Computed values

## Mg2Cd3Se3Te2 in R3m
PET-MAD-S 1.6 (machine-learned potential) results
elastic constant C44: 13.90 GPa
Poisson's ratio (Hill average): 0.336
longitudinal speed of sound in a polycrystal: 3.635 km/s
transverse speed of sound in a polycrystal: 1.808 km/s
elastic Debye temperature: 193.6 K

## CsCuS(1 0 0) surface in #63, 10.5 Å film
r2SCAN+SOC results
ionization potential: 2.19 eV

## AuIn$_3$Ti$_4$ in #123
r2SCAN+SOC results
density of states within about 0.4 eV of the Fermi level: 0.859 states/eV per atom

## Ag$_2$BaSb$_2$ in #67, Sr substitutional on Ba (Sr$_{Ba}$), 1 in 6
r2SCAN+SOC results
density of states within about 0.4 eV of the Fermi level: 0.290 states/eV per atom

## CsH$_3$Na$_2$ in #71
GGA-PBEsol results
transverse speed of sound in a polycrystal: 2.099 km/s
elastic Debye temperature: 258.6 K

## PdPt$_6$Sn in #123, neutral Sn monovacancy (V$_{Sn}$), 32-atom cell
r²SCAN results
mean outward shift of the defect site's first shell of neighbours: -0.072 Å
largest shift of a host atom: 0.115 Å

## CaPt$_2$ScTi(1 0 0) surface in #119, 8.7 Å film
GGA-PBEsol results
work function: 3.48 eV

## H$_6$Li$_4$Os in #167
r²SCAN results
lattice constant a: 8.171 Å
lattice constant c: 10.02 Å

## Ir$_5$Mo(1 1 0) surface in #12, 10.4 Å film
rev-vdW-DF2 results
work function: 5.57 eV

## Ga$_2$S$_2$Te in #109, Ir substitutional on Ga (Ir$_{Ga}$), 1 in 12
optB88-vdW results
calculated widest gap near the Fermi level: 0.551 eV
calculated gap between filled and empty levels: 0.320 eV

## S$_5$Sc$_6$(1 1 0) surface in #12, 10.3 Å film
r2SCAN+D3(BJ) results
surface energy: 1.48 J/m²

## In6GaSn2 in C2/m
GGA-PBEsol results
shortest distance between two atoms: 3.041 Å

## PdAu6In2 in C2/m
r²SCAN results
density of states within about 0.2 eV of the Fermi level: 0.277 states/eV per atom

## Au$_4$PdSc(0 1 0) surface in #12, 17.3 Å film
r2SCAN+D3(BJ)-ATM results
density of states within about 0.2 eV of the Fermi level: 0.404 states/eV per atom

## BaP$_2$RhTi(1 0 0) surface in #119, 7.9 Å film
GGA-PBEsol results
mean distance to the nearest neighbour: 2.529 Å
distance between the film's outermost nuclei: 6.310 Å
shortest distance between two atoms: 2.255 Å

## AlHf$_5$Sn$_2$ in #15
HISS results
density of states within about 0.4 eV of the Fermi level: 0.581 states/eV per atom

## CoMg$_2$Zn$_3$ in #166, neutral antisite Mg on the Co sublattice (Mg$_{Co}$), 24-atom cell, from the pure elements
MACE-MPA-0 (machine-learned potential) results
defect formation energy: 0.59 eV

## Ba6IrPtAu2 in R3
HSE12s results
density of states within about 0.4 eV of the Fermi level: 0.583 states/eV per atom

## Ca$_3$CoIn$_3$Sn$_2$ in #189, Cd substitutional on Sn (Cd$_{Sn}$), 1 in 6
HSE results
density of states within about 0.4 eV of the Fermi level: 0.338 states/eV per atom

## Al$_2$C$_3$Hf$_8$N$_3$ in #164, As substitutional on N (As$_{N}$) (site 2 of 2), 1 in 9
TM results
density of states within about 0.4 eV of the Fermi level: 0.276 states/eV per atom

## Al$_2$BaS$_4$, slab model of the (100) surface, about 8 Å thick (on the ordered crystal's own axes), with Te for the outermost S
TASK results
electron affinity: 2.13 eV

## Al2Te2ClI in Cm, Si substituting for Al (next to 1 Cl), 1 in 12
r2SCAN+D3(BJ)-ATM results
remark: doubtful
substitution energy: 2.44 eV

## InPt$_2$Sc$_3$ in #123
PET-OMat-S (machine-learned potential) results
elastic constant C44: 49.62 GPa
Poisson's ratio (Hill average): 0.321
longitudinal speed of sound in a polycrystal: 4.128 km/s
transverse speed of sound in a polycrystal: 2.118 km/s
elastic Debye temperature: 261.7 K

## Br$_6$MnTl$_2$ in #225
DFT-LDA results
largest spin moment on one atom: 2.739 μB
magnetocrystalline anisotropy (positive for an easy axis): 0.000 meV/atom
magnetocrystalline anisotropy per volume (positive for an easy axis): 0.000 MJ/m³
orbital moment of the most magnetic element: 0.060 μB